{"compound": "ZrSnS4", "space_group": "P2/m", "system": "2D slab, layer count 1", "method": "optB86b-vdW", "ionization energy [eV]": 6.65}
{"compound": "3R-MoSSe", "space_group": "R3m", "system": "sheet, 1 layer", "method": "GGA-PBE", "remark": "doubtful", "ionization energy [eV]": 5.20}